Nb2CoCuAl4 (R-3m)
functional: DFT-PBEsol
average DOS within approximately ±0.2 eV of the Fermi level: 0.774 states/eV per atom

AuGeSb (F-43m)
functional: DFT-r2SCAN
cell length a: 6.548 Å
volumetric mass density: 9.259 g cm⁻³
average nearest-neighbor distance ⟨dNN⟩: 2.835 Å
shortest Au nearest-neighbour distance: 2.835 Å
longest Au–X distance (X = first-shell neighbor): 2.835 Å

Cs2H2Te (C2/c), +1% isotropic strain within the (010) plane
functional: DFT (LDA)
me*: 0.60 m₀

GaSF (P3m1)
functional: HSE06+D3
me*: 0.27 m₀

Fe5Sn (P-3m1), -1.5% isotropic strain within the (0001) plane
functional: DFT-PBEsol
remark: doubtful
energy difference ΔE with respect to the unstrained lattice: 7.043 meV/atom

Sr2Pd4As3Pb (P-4m2), -0.75% isotropic strain within the (110) plane
functional: DFT-PBEsol
remark: doubtful
energy difference ΔE with respect to the unstrained lattice: 0.878 meV/atom

Zn4O3Se (I-42m)
functional: DFT-HSE06
calculated direct band gap: 1.877 eV

indium(II) selenide (C2/m), -1% isotropic strain within the (100) plane
functional: TASK
calculated direct band gap: 2.287 eV
experimental value: unstrained InSe (rhombohedral, R3m): smallest direct gap = 1.35 eV